First-principles data

## reaction cyclo[CH(SiCl)CHCHCHCH]* → cyclo[CH(Si)CHCHCHCH]* + Cl* on Si-terminated hexagonal MoSi2(10-11)
rev-vdW-DF2 results
Cl-Si distance in the transition state (breaking bond): 2.77 Å
magnitude of the transition state's imaginary frequency (rigid slab): 85 cm-1
net Bader charge on the adsorbate in the transition state: -1.58 e
zero-point correction to the forward barrier: -0.02 eV

## the reaction cyclo[CH(SiCl3)CHCHCHCH]* → cyclo[CH(SiCl2)CHCHCHCH]* + Cl* on Co/Si-terminated CoSi2(110)
rev-vdW-DF2 results
Cl-Si distance in the transition state (breaking bond): 2.21 Å
magnitude of the transition state's imaginary frequency (rigid slab): 82 cm-1
net Bader charge on the adsorbate in the transition state: -1.38 e
zero-point correction to the forward barrier: 0.01 eV

## the reaction cyclo[CH(SiCl2)CHCHCHCH]* → cyclo[CH(SiCl)CHCHCHCH]* + Cl* on Ru/Si-terminated CsCl-type RuSi(110)
rev-vdW-DF2 results
Cl-Si distance in the transition state (breaking bond): 2.88 Å
magnitude of the transition state's imaginary frequency (rigid slab): 67 cm-1
net Bader charge on the adsorbate in the transition state: -0.37 e
zero-point correction to the forward barrier: -0.02 eV

## SiBr2Cl(ads) → SiBr2(ads) + Cl(ads) on Si-terminated C54-phase TiSi2(111)
rev-vdW-DF2 results
Cl-Si distance in the transition state (breaking bond): 2.80 Å
magnitude of the transition state's imaginary frequency (rigid slab): 66 cm-1
net Bader charge on the adsorbate in the transition state: -0.81 e
zero-point correction to the forward barrier: -0.01 eV

## splitting of chemisorbed SiCl4 into adsorbed SiCl3 and a chlorine adatom on Si-terminated WSi2(112) with the tetragonal structure
rev-vdW-DF2 results
remark: the saddle is mainly another motion than the bond's breaking
Cl-Si distance in the transition state (breaking bond): 2.20 Å
magnitude of the transition state's imaginary frequency (rigid slab): 29 cm-1
net Bader charge on the adsorbate in the transition state: -0.50 e
zero-point correction to the forward barrier: -0.03 eV